Calculated properties

At the PBE0-D3(BJ) level, the gas-phase reaction W(OiPr)6 → W(OiPr)5 + OiPr (remark: not checked against measurements) shows an enthalpy of bond dissociation at 298 K of 308.8 kJ mol⁻¹ and a ΔS_rxn at 298 K and 1 bar of 236 J/(mol K).
According to LC-ωPBE-D3(BJ)/SMD//B3LYP-D4, the aqueous cleavage of the Si-N bond of Si(NH2)3-NH2 (a cluster model of silicon nitride) by HO2⁻ (keeping its O-O bond) (with 3 extra explicit water molecules and 1 M etchant, via an associative route) (remark: this method missed its lab check; ωB97M-V's Si-N barriers are far below those from measured etch rates) has an effective activation Gibbs energy at 25 °C (maximum rise above the lowest preceding minimum, reactants included) of 51.1 kJ mol⁻¹ and a log10 of the reaction rate per bond in 1/s from the Eyring equation at 25 °C with 1 M etchant of 3.8.
At the r²SCAN-D4/SMD//B3LYP-D4 level, the aqueous cleavage of the Si-Si bond of Si(OSiH3)2(SiH3)-SiH3 (a cluster model of silicon under its native oxide) by HF (3 extra explicit H2O, [etchant] = 1 M, associative alternative to the lowest pathway found) (remark: this method missed its lab check) shows an effective activation Gibbs energy at 25 °C (maximum rise above the lowest preceding minimum, reactants included) of 86.3 kJ mol⁻¹.
According to ωB97M-V/SMD//B3LYP-D4, OH⁻ attack on the germanium model cluster GeH(GeH3)2-H in water with cleavage of the Ge–H bond (no further explicit waters, etchant at 1 mol/L, direct path with no adduct) (remark: this method missed its lab check; no saddle was found, so a constrained structure stands in for it; with so few waters the separated reactants lie too high, so the etchant seems too reactive) has a free energy of TS1 (forming Ge-O, breaking Ge-H) relative to isolated reactants at 25 °C of 79.9 kJ mol⁻¹.
At the ωB97M-V//ωB97X-D3(BJ) level, the gas-phase ion-pair formation e⁻ + Hguan → guan⁺ (rearranged) + H⁻ + e⁻ (parent molecule: N,N'-diisopropyl-N'',N''-dimethylguanidine, guan: the neutral radical of the N,N'-diisopropyl-2-dimethylamidoguanidinato ligand) (remark: not checked against measurements) shows a thermochemical threshold Eth(0 K) of 8.80 eV.
At the HSE06 on r²SCAN geometries level, interstitial B at the perfect screw dislocation in Si [Fd-3m] (Burgers vector 1/2⟨110⟩, line along ⟨110⟩, core structure: glide set, reconstructed with a double period, one defect per 15.4 Å of line) (remark: not checked against measurements) shows a lowest-formation-energy charge state in the dislocation core, EF at midgap of -1 e, a ground-state charge of the defect in bulk material away from the dislocation, EF at the middle of the band gap of 1 e, an ε(+1/-1) − E_VBM,bulk at the core of 0.31 eV and a +1/-1 charge-state transition energy in the bulk crystal, away from the dislocation, referenced to the bulk valence band edge of 0.89 eV.
According to optB88-vdW//rev-vdW-DF2, P adatom on Mo(110) (remark: the same calculation in rev-vdW-DF2 missed its lab check) has a reaction energy of formation from gaseous PH3 and gaseous H2 of -2.38 eV.
According to optB88-vdW//rev-vdW-DF2, the surface step TiBr2* + H* ⟶ TiBr* + HBr* on C54-type TiSi2(111) terminated by Si (remark: the same calculation in rev-vdW-DF2 missed its lab check) has a ΔE‡ from the separately adsorbed reactants of 1.41 eV.
At the PBEsol level, B3-type GaN with Er at 8.33% cation-site occupancy (0 GPa, Ga44Er4N48 quasirandom supercell, single configuration) (remark: not checked against measurements) shows a unit-cell dimension a of 4.554 Å.
According to r2SCAN, Pb on Hf's site in monoclinic HfO2 [P21/c] (charge -2) has an atoms-in-molecules (AIM) charge of one oxygen atom 2.2 Å from the defect's center of -1.27 e, an atoms-in-molecules (AIM) charge of one oxygen atom 2.3 Å from the defect's center of -1.26 e, a 2-atom average of the O net atomic charge (Bader) at 2.4 Å from the defect center of -1.29 e, a 3-atom average of the O net atomic charge (Bader) at 2.5 Å from the defect center of -1.33 e, an atoms-in-molecules (AIM) charge of one hafnium atom 3.3 Å from the defect's center of 2.62 e and a 5-atom average of the Hf net atomic charge (Bader) at 3.5 Å from the defect center of 2.64 e.
At the RPBE-D3(0) on r²SCAN+rVV10 geometries level, one Ne atom on free-standing graphene with a divacancy whose 4 rim atoms are replaced by O (remark: r2SCAN+rVV10 missed its lab check on the few such cases measured; partly strain, at r2SCAN+rVV10's lattice constant) shows a saddle-point energy for passage through the sheet, referenced to the gas phase of 2.92 eV and a translocation barrier measured from the physisorption minimum of 2.96 eV.
At the RPBE on r²SCAN+rVV10 geometries level, isolated gold atom on a free-standing hexagonal BN monolayer with a single boron vacancy (remark: the same calculation in r2SCAN+rVV10 missed its lab check) shows a binding energy at the global-minimum site with respect to the free atom, positive if bound of 3.10 eV, a transition-state energy relative to the isolated atom, for passage through the sheet of -2.25 eV, a ΔE_min (ref. adatom on pristine sheet) of -3.29 eV and an energy change from an adatom on the pristine sheet to the transition state for crossing the sheet of -2.44 eV.